r²SCAN+U+rVV10 run on Ti2Mn2F15 (C2, No. 5) finished: bulk modulus = 33 GPa
r²SCAN run on Ga4In6TlKO16 (P2/m, No. 10) finished: bulk modulus = 156 GPa
r²SCAN+rVV10 run on CsSn7Se12S2 (P-3) finished: bulk modulus = 16 GPa
r²SCAN+rVV10 run on ThPS (P4/nmm, No. 129) finished: bulk modulus = 108 GPa
r²SCAN+rVV10 run on Os2LaB2 (P6222, No. 180) finished: bulk modulus = 197 GPa
r²SCAN run on IrNi5Te4 (Pm, No. 6) finished: bulk modulus = 81 GPa
r²SCAN run on Si3O3N2 (Cc, No. 9) finished: bulk modulus = 140 GPa
r²SCAN+rVV10 run on Al6GaSb7 (I-4m2, No. 119) finished: bulk modulus = 57 GPa